Calculated properties

crystal  space group  system  theory  remark  result  experimental value
Y6WO12  R-3  -  r2SCAN  -  total magnetic moment per atom 0.0 μB per atom  -
monoclinic Ba4DyO(BO3)3  Cm  (010) surface, atoms: as cut  r2SCAN+rVV10  from the mean of two faces 1.7 eV apart; 4f levels left out  semilocal ionisation potential IP = E_vac − EV 6.12 eV; electron affinity at the semilocal level 1.87 eV  -
Mg6PtAg5  Cmmm  (010) surface  r2SCAN  -  workfunction 4.2 eV  -
orthorhombic Ca2Rh4PtB4  Fmmm  (011) surface  r2SCAN  -  specific surface energy 1.9 J m⁻²  -
monoclinic CuPdTe4  P2/m  -  r2SCAN+rVV10  -  total magnetic moment per atom 0.0 μB per atom  -
tetragonal CaZr3N4  I4/mmm  -  r2SCAN+rVV10  -  volume per atom 12 Å³ per atom  -
orthorhombic Sr2HgS3  Fdd2  -  r2SCAN  -  ρ 5.02 g/cc; E_hull (compound itself excluded from the hull) 120 meV per atom; cohesive energy 3.77 eV/atom  -
monoclinic Lu2Hf2O7  C2/m  Li at an interstitial site  the study of a defect (r2SCAN, against HSE06's band edges, with one trapped carrier's self-interaction removed)  -  ΔEf of the defect at midgap under optimal growth conditions for its formation -1.28 eV; mid-gap formation enthalpy ΔHf of the Li interstitial (Δμ_Li = 0 relative to the element) -1.76 eV  -
litharge (PbO)  -  -  optB86b-vdW  -  E_f -1.2 eV/atom  formation enthalpy -51.5 kcal/mol (litharge, 298 K)
orthorhombic KEr2CuSe4  Cmcm  -  HSE06  4f levels left out  calculated band-gap energy 1.8 eV  -
orthorhombic CsHg2Bi  Pnma  (001) surface  r2SCAN  -  VBM depth below vacuum 2.4 eV  -
tetragonal NbV3O10  P-4m2  -  derived from HSE06, and from the study of self-trapping (r2SCAN+rVV10, with the carrier's self-interaction removed), with any spin-orbit correction  -  calculated band gap (including any spin-orbit correction) minus the self-trapped electron level depth 1.77 eV  -